Computed values

Formula & Space group & Case & Method & Remark & Result & expt. \\
\hline
Ru3TiO8 & C2/m & - & DFT (LDA) & - & electronic DOS in a window of about ±0.4 eV centered on the Fermi energy 0.698 states/eV per atom & - \\
Sc3YO6 & R3 & +3% (11-20) biaxial strain & DFT-PBE & - & unit-cell parameter c 14.91 Å; theoretical density 4.102 g/cm³; average nearest-neighbor distance 2.098 Å; smallest first-neighbour distance of oxygen 2.065 Å; longest O–X distance (X = first-shell neighbor) 2.431 Å; ε⊥ (normal to the (11-20) plane) -2.528 % & - \\
NbZr4O10 & Immm & - & SevenNet-l3i5 (machine-learned potential) & - & volume 11 Å3/atom & - \\
WO2 & P4_2/mnm & in the PbO2 lattice & DFT-PBE & - & electronic DOS in a window of about ±0.2 eV centered on the Fermi energy 1.150 states/eV per atom & - \\
Ni2Pd & Immm & spin-restricted & DFT-PBE & - & cell parameter a 2.657 Å; lattice parameter b 3.528 Å; unit-cell parameter c 7.944 Å; theoretical density 9.980 g/cm³; average nearest-neighbor distance 2.545 Å & - \\
B2 TlBr & - & - & DFT (LDA) & - & directionally averaged hole effective mass (harmonic mean) 0.259 mₑ & hole mass = 0.7 m_e (cubic, polaron) \\
Cr3WO12 & Pm & - & rev-vdW-DF2 & - & formation energy per atom -1.8 eV/atom & - \\
GeSb2Se4 & - & 2D sheet, under an in-plane biaxial strain of +2.4% & rev-vdW-DF2 & doubtful & work function Φ 5.2 eV & - \\